## aluminum nitride, beryllium replacing aluminum next to boron replacing aluminum, charge 0, spin 1/2, about C1 symmetry, nucleus: Al with 4 N at 1.86 to 1.96 Å, 1.96 Å from the atom with the most spin
hybrid DFT (HSE06) results
²⁷Al nuclear quadrupole coupling constant (NQCC): 6.90 MHz
η: 0.53
Voronoi spin population of the atom: 0.001 electrons
net s-electron spin within the atom's projector augmented-wave sphere: -0.003 electrons
PAW-sphere p spin population of the atom: -0.005 electrons
integrated d spin density inside the atomic PAW sphere: 0.003 electrons

## alpha-alumina, gallium replacing aluminum next to carbon replacing oxygen, charge 0, spin 1, about C1 symmetry, nucleus: Al with 5 O at 1.82 to 2.05 Å and 1 C at 2.13 Å, 2.13 Å from the atom with the most spin
r2SCAN on HSE06 geometries results
²⁷Al nuclear quadrupole coupling constant (NQCC): 3.25 MHz
Voronoi spin population of the atom: 0.062 electrons

## rutile GeO2 [P42/mnm], Al on Ge's site next to N on O's site, charge +1, spin 1/2, about C1 symmetry, nucleus: Al with 5 O at 1.76 to 1.97 Å and 1 N at 1.89 Å, part of the defect, 1.89 Å from the atom with the most spin
DD-PBE0 on HSE06 geometries results
remark: this charge is never the stable one
²⁷Al nuclear quadrupole coupling constant (NQCC): 6.39 MHz
Voronoi spin population of the atom: 0.000 electrons